Calculated properties

According to PET-OMat-S (machine-learned potential), MgTi3N (Pm-3m) has a volume of 15 Å³/atom.
At the LDA level, Pb5GeSn4 (R3m) shows a formation energy of 0.2 eV/atom.
According to GGA-PBEsol, Ga4N2PAs (Cm) has a formation energy of -0.2 eV/atom.
According to GGA-PBEsol, Sc2TiO5 (Cmcm) (+0.8% biaxial strain in the (001) plane) has a computed band gap of 3.1 eV.
According to GGA-PBEsol, Al2O (I41/amd) has a formation energy of -1.2 eV/atom.
At the PBEsol+D3(BJ) level, BaCuPTe4 (I-4) (remark: doubtful: it relaxed to a cell whose proportions differ from the given one's by over 8%) shows a volume of 33 Å³/atom.
At the r²SCAN level, Hf5TiC2N4 (C2/m) (+0.5% biaxial strain in the (001) plane) shows a longest distance from C to its first shell of neighbours of 2.269 Å and a strain normal to the (001) plane of -0.242 %.
At the r²SCAN level, In2Si2O7 (P21/m) (+1.5% uniaxial strain along [100]) shows a mean electron effective mass of 0.34 m_e.
According to HSE06+D3, Bi2Sb4SeTe8 (P3m1) has a lattice constant a of 4.265 Å, a lattice constant c of 30.74 Å, a density of 6.874 g/cm³, a mean distance to the nearest neighbour of 3.006 Å, a shortest distance from Bi to its first shell of neighbours of 3.030 Å and a longest distance from Bi to its first shell of neighbours of 3.218 Å.
According to MACE-MPA-0 (machine-learned potential), SrMgO4 (C2) (+1.5% biaxial strain in the (100) plane) has a volume of 13 Å³/atom.
At the PET-OMAD-S (machine-learned potential) level, VRh8 (I4/mmm) (at 6 GPa) shows a volume of 13 Å³/atom.
At the HSE06 level, chalcopyrite CdSiAs2 (I-42d) (-1.5% biaxial strain in the (100) plane) shows a mean electron effective mass of 0.09 m_e.
According to SevenNet-0 (machine-learned potential), TiMoTaO6 (P-31c) (+3% uniaxial strain along [11-20]) has a volume of 12 Å³/atom.
According to PET-OMat-S (machine-learned potential), Ti4CrC2N3 (R3m) has a formation energy of -1.2 eV/atom.
According to HISS, K3MnCl5 (I4/mcm) (remark: without LO-TO splitting) has a highest zone-center phonon frequency of 324 cm-1.
At the GGA-PBEsol level, Co4Cu3 (I4/mmm) (-2% uniaxial strain along [100]) shows a lattice constant c of 24.62 Å, a density of 9.419 g/cm³, a mean distance to the nearest neighbour of 2.411 Å, a shortest distance from Cu to its first shell of neighbours of 2.453 Å, a longest distance from Cu to its first shell of neighbours of 2.527 Å and a mean transverse strain of 0.652 %.